Task: estimate the r²SCAN+U result for BaVAs₂O₈ (P2₁/c) (at 300 kelvin).
Answer: lattice thermal conductivity 1.1 W/(m K), isotopically pure κph 1.1 W/(m K), phonon thermal conductivity κph in grains of size 100 nm 0.99 W/(m K), thermal diffusivity of the lattice 0.51 mm²/s, isochoric heat capacity per unit volume 2.13 MJ/(m³ K) and specific-heat-weighted anharmonic phonon linewidth in percent of frequency 3.0

Task: estimate the r²SCAN+rVV10 result for ordered Sn₀.₅Ge₀.₅Se (Pmn2₁) (at 300 kelvin).
Answer: a-axis lattice thermal conductivity 4.3 W/(m K), lattice thermal conductivity along [010] 0.79 W/(m K) and c-axis phonon thermal conductivity kph 1.9 W/(m K)

Q: What does r²SCAN+U give for Bi₅V₂O₁₂ (C2)?
A: The energy above the ground-state hull is 79 meV atom⁻¹, the density is 8.26 g/cm3 and the spin-orbit-corrected formation energy per atom is -1.580 eV/atom.

Q: What does r²SCAN+rVV10 give for C₁₂H₁₄N₄S₂ (P1̄) (remark: without LO-TO splitting)?
A: The highest optical phonon frequency at Γ is 3201 cm-1.